Computed values

tetragonal BaCrO$_4$ (barium chromate(VI)) [No. 141], (100) facet, 7.8 Å slab / PET-OMat-S (machine-learned potential) / surface energy σ 0.2 J m⁻²
monoclinic Mo$_3$Zr$_2$Ge$_4$(010) slab [No. 14], 10.2 Å slab / HSE (remark: doubtful: it includes the strain energy of another functional's geometry) / surface energy σ 1.9 J m⁻²
orthorhombic ZnBeS$_2$(010) slab [No. 31], 7.2 Å slab / HSE12s (remark: doubtful: it includes the strain energy of another functional's geometry) / surface energy σ 0.5 J m⁻²
orthorhombic Au$_4$TiMg(010) slab [No. 65], 8.6 Å slab / GGA-PBEsol / surface energy σ 1.8 J m⁻²
tetragonal Ga$_3$ZnCo$_4$(110) slab [No. 123], 8.0 Å slab / PET-OMat-S (machine-learned potential) / surface energy σ 1.5 J m⁻²
tetragonal TiHf$_2$O$_6$(001) slab [No. 136], 9.4 Å slab / MACE-MPA-0 (machine-learned potential) / surface energy σ 1.8 J m⁻²
trigonal Zn$_2$RuZr$_3$(10$\bar{1}$0) slab [No. 164], 12.0 Å slab / r²SCAN / surface energy σ 1.8 J m⁻²
tetragonal AlRh$_5$Ti$_4$(101) slab [No. 123], 5.7 Å slab / MACE-MPA-0 (machine-learned potential) / surface energy σ 2.1 J m⁻²
hexagonal Ga$_3$FeMg$_2$(10$\bar{1}$0) slab [No. 194], 4.5 Å slab / MACE-MPA-0 (machine-learned potential) / surface energy σ 0.7 J m⁻²
monoclinic Cu$_3$Ni$_2$Pt(010) slab [No. 8], 5.2 Å slab / vdW-DF-C09 (remark: doubtful: it includes the strain energy of another functional's geometry) / surface energy σ 2.7 J m⁻²
rhombohedral NiTe (nickel monotelluride) [No. 160], (11$\bar{2}$0) facet, 15.5 Å slab / GGA-PBEsol / surface energy σ 0.7 J m⁻²
monoclinic GaSn$_2$CuO$_4$(100) slab [No. 12], 5.6 Å slab / HISS (remark: doubtful: it includes the strain energy of another functional's geometry) / surface energy σ 0.2 J m⁻²
monoclinic ZnInScSe$_3$(100) slab [No. 11], 14.6 Å slab / N12 (remark: doubtful: it includes the strain energy of another functional's geometry) / surface energy σ 0.2 J m⁻²
orthorhombic Mo$_6$NbTaTi(010) slab [No. 42], 13.3 Å slab / GGA-PBEsol / surface energy σ 3.0 J m⁻²
tetragonal Pt$_2$YMg(110) slab [No. 123], 4.9 Å slab / r²SCAN / surface energy σ 1.1 J m⁻²
monoclinic HgAg$_2$GeSe$_3$Te(010) slab [No. 8], 12.6 Å slab / r²SCAN / surface energy σ 0.3 J m⁻²
orthorhombic Hg$_3$STe$_2$(100) slab [No. 44], 11.2 Å slab / GGA-PBEsol / surface energy σ 0.2 J m⁻²
Sr2Ni4GeSi [P-3m1], (10-10) surface, 7.0 Å film / HISS (remark: doubtful: it includes the strain energy of another functional's geometry) / surface energy σ 1.4 J m⁻²
Cu2Al [P-3m1], (10-10) surface, 7.1 Å film / r²SCAN+D3(BJ)-ATM (remark: doubtful: the cells may differ in a second way, such as a distortion that only some of them made, so their differences needn't come from the stated change) / surface energy σ 1.8 J m⁻²
LiRaAgAs2 [I-4m2], (100) surface, 6.9 Å film / GGA-PBEsol / surface energy σ 0.7 J m⁻²
tetragonal AlCoTi(100) slab [No. 107], 8.5 Å slab / BEEF-vdW (remark: doubtful: it includes the strain energy of another functional's geometry) / surface energy σ 2.4 J m⁻²
tetragonal Sn$_2$La$_2$Sr(100) slab [No. 127], 4.5 Å slab / MACE-MPA-0 (machine-learned potential) / surface energy σ 0.7 J m⁻²
CaScPt2Ga2 [P-3m1], (11-20) surface, 8.7 Å film / r²SCAN+SOC (remark: doubtful: it includes the strain energy of another functional's geometry) / surface energy σ 1.4 J m⁻²
orthorhombic Cu$_2$CoSc$_3$(010) slab [No. 65], 13.4 Å slab / GGA-PBEsol / surface energy σ 1.4 J m⁻²